DFT results

Calculations on Vac_Ti in rutile TiO₂ (charge 0, spin 1, about C1 symmetry, nucleus: Ti with 6 O at 1.80 to 2.06 Å, 4.04 Å from the atom with the most spin) with HSE06 (remark: the state is in doubt; the sign means little, as η is near 1) yield a quadrupole coupling eQVzz/h of ⁴⁷Ti of -23.4 MHz and a field-gradient asymmetry η of 0.93.